Calculated properties

With r2SCAN meta-GGA, we obtain for tetragonal PtPdLiSb (P4/nmm) a mass per unit volume of 11.25 g/cc, a cohesive energy of the solid of 4.02 eV/atom and a density of states at the Fermi level of 0.399 per eV per atom.

Calculations on quaternary Heusler CoFeMnSi with r2SCAN meta-GGA yield an atomic volume of 10.8 Å^3/atom.

Calculations on cubic Re2WTi (Fm-3m) (gap: HSE06) with an index that was given by hand (remark: with an index that was given by hand) yield a best focus (BF) difference between two pitches on the photomask of 6.5 nm, a thickness needed to block 193 nm light to OD 3 of 29 nm, a dense-line contrast of the mask of 92.2 %, an optical constant n of the film at a wavelength of 193 nm of 2.40 and a k (film, λ = 193 nm) of 3.43.

With r2SCAN meta-GGA, we obtain for monoclinic TaAlMg2N4 (Pc) an atomic volume of 12.4 Å^3/atom.

Calculations on monoclinic Zn2CuSb2O8 (C2/m) with HSE06 hybrid DFT yield a calculated direct band gap of 2.58 eV.

Calculations on V2O5 (P21/m) with r²SCAN+U+rVV10 yield a shear modulus μ of 29 GPa and an elastic modulus (E) of 75 GPa.

With r²SCAN+rVV10, we obtain for hexagonal W2Si3As3Se4 (P-6) an atomic volume of 22.7 Å^3/atom.

Calculations on orthorhombic HgTl2S4 (Pnma) with r²SCAN+rVV10 yield a calculated Eg of 0.00 eV.

Calculations on rhombohedral MoLaN3 (R3c) with r2SCAN meta-GGA yield a magnetic moment of 0.00 μB per atom.

With isotropic Eliashberg theory in r²SCAN, we obtain for tetragonal YCa3Te4 (P4/mmm) a Tc obtained from the isotropic Eliashberg equations with the r²SCAN functional of 0.0 K.

Calculations on orthorhombic VLa3O6 (Cmc21) with r²SCAN+U yield a B0 of 120 GPa.

With r²SCAN+rVV10, we obtain for MgCdTe4 (R-3) a mass per unit volume of 5.95 g/cc, an energy relative to the most stable decomposition products of 22 meV atom⁻¹ and a cohesive energy of the solid of 2.68 eV/atom.